SiGe (Cm, no. 8), neutral Ge<sub>Si</sub> center (next to 3 Ge and 1 Si), 36-atom cell, Ge-rich by SevenNet-l3i5 (machine-learned potential) → ΔE<sub>f</sub> -0.03 eV